- InLiSe<sub>3</sub>Zn (space group P1): DFT (r2SCAN) volume per atom 25.0 Å^3/atom
- ordered In<sub>0.5</sub>Al<sub>0.5</sub>P (space group R3m): DFT-PBEsol (remark: without LO-TO splitting) highest optical phonon frequency at Γ 437 1/cm
- CdPb<sub>4</sub>Se<sub>2</sub>Te<sub>3</sub> (space group R3m): rev-vdW-DF2 volume per atom 30.9 Å^3/atom
- RuGa2 (space group Fddd), +2% biaxial strain in the (100) plane, other dimensions held: DFT (r2SCAN) E<sub>strain</sub> 14.64 meV atom⁻¹, average in-plane stress (tensile positive) 7.958 GPa